First-principles data

Compound	Symmetry	Theory	Result
CoMoO4Cl	P4/nmm	r2SCAN+U+rVV10 shifted to the HSE06 gap	E_onset (direct absorption, α = 1/μm) 2.97 eV; computed blueshift of the absorption onset from the bandgap 0.13 eV; E_onset (direct absorption, α = 10/μm) 3.26 eV; direct optical absorption coefficient α at λ = 589 nm 0.00 per μm; limiting efficiency of a 0.5-micrometre-thick solar cell based on the direct absorption spectrum 4.9 %
TaRu3Ga2	P4/mmm	r2SCAN	Ta 5d projected DOS at the Fermi level (states/eV per Ta atom) 0.18; Ru 4d projected DOS at the Fermi level (states/eV per Ru atom) 0.40; Ga 4s projected DOS at the Fermi level (states/eV per Ga atom) 0.007; Ga 4p projected DOS at the Fermi level (states/eV per Ga atom) 0.094
Hf2CN	P4/mmm	r2SCAN	position of the reflectivity dip 470 nm; reflectance at the dip minimum 19 %
PdRhTe3	Cmc21	r2SCAN	unscreened Drude plasma frequency ħω_p 3.44 eV; smallest eigenvalue of the unscreened plasma frequency tensor 3.22 eV; energy of the lowest plasmon mode 17.94 eV; solar absorptance αs (opaque) 46 %; visible transmittance T_vis at a film thickness of 10 nm 25 %; bandwidth of hyperbolic dispersion 0.00 eV
RbYMgTe3	Cmcm	HSE06	computed min. direct gap 2.48 eV; computed E_gap with SO coupling 2.12 eV; computed spin-orbit-corrected direct band-gap energy 2.22 eV
LaCoGa2	Cmcm	r2SCAN	volume-normalized absorption cross section of a small nanosphere in water (400–700 nm) 14 μm²/μm³; volume-normalized absorption cross section of a small nanosphere in water (700–1350 nm) 5.7 μm²/μm³
BaBiO2(NO3)	Cm	r2SCAN	electron DOS effective mass 6.6 m₀; NC (300 K) 4.2e+20 per cm³; gap to the next-higher conduction band 0.15 eV; effective hole mass 2.6 m₀; valence band DOS mass 2.5 m₀; valence band effective density of states Nv at 300 K 1e+20 per cm³
Ba3CrTi2O9	C2/m	r2SCAN+U shifted to the HSE06 gap	static refractive index n(0) 2.35; electronic contribution to the dielectric constant 5.53; real part of the complex refractive index at 589 nm 2.57; long-wavelength refractive-index anisotropy 0.118; birefringence Δn at 589 nm 0.321; E_onset (direct absorption, α = 1/μm) 2.19 eV